First-principles data

Ga4P2AsSb [#115] / r²SCAN / mean electron effective mass: 0.09 m_e
Mg4SnS5 [#71] / MS1 / mean electron effective mass: 0.38 m_e
RbGeSbI6 [#149] / PBEsol / mean electron effective mass: 0.52 m_e
La2LuAlO6 [P21/c] / r²SCAN (remark: doubtful: two programs disagree under PBEsol) / mean electron effective mass: 3.11 m_e
Cu2MgSiS3Te [#8] / PBEsol / mean electron effective mass: 0.25 m_e
Pb3ZnSeTe3 [#38] / HLE16 (remark: doubtful) / mean electron effective mass: 0.31 m_e
BiNbO4 [#60] / PBEsol / mean electron effective mass: 1.20 m_e
KSr2AsO [#123] / r²SCAN+rVV10 / mean electron effective mass: 0.20 m_e
Ta2S5 [#15] / PBEsol (remark: doubtful) / mean electron effective mass: 0.25 m_e
Mg2ZrO4 [#55] / r²SCAN / mean electron effective mass: 1.31 m_e
Al2SnSi3O11 [P1] / rVV10 / mean electron effective mass: 0.67 m_e
Sr3BN3 [#123] / r²SCAN / mean electron effective mass: 0.32 m_e